B2 VRu in Pm-3m | PBEsol | density of states N(E) averaged over approximately EF ± 0.4 eV: 1.618 states/eV per atom
KBaTa2O6 in Fm-3m, neutral Ta vacancy, 30-atom cell | HSE06 | density of states N(E) averaged over approximately EF ± 0.4 eV: 0.380 states/eV per atom
FeCo₄Ni₃B₄ in Amm2, Cu incorporated on the Ni sublattice (Cu_Ni) (next to 4 B, 6 Co, 1 Fe and 4 Ni), 1 in 9 | SOGGA (remark: doubtful) | density of states N(E) averaged over approximately EF ± 0.4 eV: 0.872 states/eV per atom | spin polarization near the Fermi level: -16.76 % | total spin moment ms of the cell: 10.42 Bohr magnetons | largest single-site spin moment (m_max): 1.942 Bohr magnetons
β-tungsten diphosphide, Te incorporated on the P sublattice (Te_P) (4-fold site), 1 in 24 | HSE06 | density of states N(E) averaged over approximately EF ± 0.4 eV: 0.111 states/eV per atom
Ti₂WMoS₈ in Pmm2 | rVV10 | density of states N(E) averaged over approximately EF ± 0.4 eV: 0.583 states/eV per atom
Rh₂Al₅ in P6₃/mmc, Zn incorporated on the Al sublattice (Zn_Al) (next to 8 Al and 4 Rh), 1 in 20 | HLE17 | density of states N(E) averaged over approximately EF ± 0.4 eV: 0.241 states/eV per atom
RuCu₃Al₆ in P3m1 | LDA | density of states N(E) averaged over approximately EF ± 0.4 eV: 0.221 states/eV per atom
SrPdAs in P6₃/mmc | PBEsol+SOC (remark: doubtful) | density of states N(E) averaged over approximately EF ± 0.4 eV: 0.637 states/eV per atom
ordered Sn₀.₆Ge₀.₄ in I-4m2 | r2SCAN | density of states N(E) averaged over approximately EF ± 0.4 eV: 0.062 states/eV per atom
orthorhombic Pt₃Si, Zn incorporated on the Pt sublattice (Zn_Pt) (site 2 of 2), 1 in 24 | MS-B86bl | density of states N(E) averaged over approximately EF ± 0.4 eV: 0.338 states/eV per atom
Sc4Ge2N in I4/mmm, S substituting for N, 1 in 5 | r2SCAN | density of states N(E) averaged over approximately EF ± 0.4 eV: 0.637 states/eV per atom
Fe₃Pt₄Ni in Pmma | BLYP | density of states N(E) averaged over approximately EF ± 0.4 eV: 0.845 states/eV per atom | spin polarization near the Fermi level: -46.66 % | largest single-site spin moment (m_max): 3.008 Bohr magnetons
Ca₃Ir₂B in C2/c | r2SCAN-L | density of states N(E) averaged over approximately EF ± 0.4 eV: 0.462 states/eV per atom
BaAu2Sn in P63/mmc, Cu substituting for Au, 25% Cu | r2SCAN+SOC | density of states N(E) averaged over approximately EF ± 0.4 eV: 0.392 states/eV per atom
HfNb4C3 in P63/mmc, Zr substituting for Hf, 16.7% Zr | HISS | density of states N(E) averaged over approximately EF ± 0.4 eV: 0.351 states/eV per atom
TiVWMn in F-43m | AM05 | density of states N(E) averaged over approximately EF ± 0.4 eV: 1.115 states/eV per atom
Ti₃Ru₂ in P4/mmm, neutral Ti vacancy (V_Ti) (site 4 of 4), 40-atom cell | BEEF-vdW | density of states N(E) averaged over approximately EF ± 0.4 eV: 0.590 states/eV per atom
La₂BiTe in R-3m, Br incorporated on the Te sublattice (Br_Te), 1 in 7 | MS-PBEl | density of states N(E) averaged over approximately EF ± 0.4 eV: 0.496 states/eV per atom
rock-salt yttrium monosulfide | HSE06 | density of states N(E) averaged over approximately EF ± 0.4 eV: 0.382 states/eV per atom
TiIr₂Ga in P4/mmm | LDA | density of states N(E) averaged over approximately EF ± 0.4 eV: 0.585 states/eV per atom
Mn₃Fe₄ in R3, Al incorporated on the Fe sublattice (Al_Fe) (site 2 of 2), 1 in 20 | r2SCAN+rVV10 (remark: doubtful: the run may have ended in a false, metastable or unconverged electronic or spin state) | density of states N(E) averaged over approximately EF ± 0.4 eV: 0.759 states/eV per atom | spin polarization near the Fermi level: -56.58 % | total spin moment ms of the cell: 104 Bohr magnetons | largest single-site spin moment (m_max): 3.602 Bohr magnetons
YRu2CP in Cmcm | r2SCAN | density of states N(E) averaged over approximately EF ± 0.4 eV: 0.346 states/eV per atom
Hf6O in R-3, V substituting for Hf, 1 in 24 | HSE06 | density of states N(E) averaged over approximately EF ± 0.4 eV: 0.411 states/eV per atom
Mg₄Pt₄Zn₃In in P-43m | r2SCAN (remark: doubtful) | density of states N(E) averaged over approximately EF ± 0.4 eV: 0.361 states/eV per atom | ΔH_mix relative to MgPtIn (F-43m) and MgPtZn (F-43m): 21.78 meV per atom
NbVC in P3m1, neutral C vacancy (Vac_C) (next to 6 V), 36-atom cell | optB88-vdW | density of states N(E) averaged over approximately EF ± 0.4 eV: 0.733 states/eV per atom
Nb₃Si₂ in P4/mbm, Fe incorporated on the Nb sublattice (Fe_Nb) (4-fold site), 8.33% Fe | WC | density of states N(E) averaged over approximately EF ± 0.4 eV: 0.574 states/eV per atom | spin polarization near the Fermi level: -14.01 % | total spin moment ms of the cell: 2.795 Bohr magnetons | largest single-site spin moment (m_max): 2.477 Bohr magnetons
Cu3Au-type MnNi₃, Sn incorporated on the Mn sublattice (Sn_Mn), 25% Sn | AM05 | density of states N(E) averaged over approximately EF ± 0.4 eV: 1.112 states/eV per atom | spin polarization near the Fermi level: 1.08 % | total spin moment ms of the cell: 14.78 Bohr magnetons | largest single-site spin moment (m_max): 3.227 Bohr magnetons
ZrNbMoN3 in P-3m1, Sn substituting for Mo, 1 in 8 | r2SCAN | density of states N(E) averaged over approximately EF ± 0.4 eV: 0.382 states/eV per atom
Ga₂Al₄N₅As in Cm, neutral Al-on-Ga antisite defect (Al_Ga) (next to 4 N), 24-atom cell | PBEsol | density of states N(E) averaged over approximately EF ± 0.4 eV: 0.049 states/eV per atom
BaPdZnAl in R3m, neutral Pd-on-Al antisite defect (Pd_Al), 32-atom cell | PBEsol | density of states N(E) averaged over approximately EF ± 0.4 eV: 0.676 states/eV per atom
Sr₈ZnBi₅ in I-4, neutral H interstitial defect (Hᵢ), 28-atom cell | HSE06 | density of states N(E) averaged over approximately EF ± 0.4 eV: 0.275 states/eV per atom
CoPt₆In in Pmmm, Fe incorporated on the Co sublattice (Fe_Co), 1 in 4 | PBEsol | density of states N(E) averaged over approximately EF ± 0.4 eV: 0.926 states/eV per atom | spin polarization near the Fermi level: 7.72 % | total spin moment ms of the cell: 0.884 Bohr magnetons | largest single-site spin moment (m_max): 3.279 Bohr magnetons